First-principles data

Within DFT (PBE), Hg substituting for Al (next to 4 P) in In5Al2P6As (Imm2) (1 in 4) is found to have a substitution energy of 2.1 eV.
A neutral Zr-site vacancy in tetragonal ZrHfO4 (P-4m2) (24-atom cell) was studied in DFT (PBEsol), where its calculated widest gap in the density of states around EF equals 3.096 eV and its calculated occupied-unoccupied gap equals 0.149 eV.
rhombohedral Li2TaNbS6 (R3) was studied in DFT (PBEsol), where its E_f equals -1.1 eV atom⁻¹.
A (11-20)-oriented surface of B82-Zr2Al (P63/mmc) (7.3 Å film) was studied in DFT (PBEsol), where its electronic DOS in a window of about ±0.2 eV centered on the Fermi energy equals 1.304 states/eV per atom.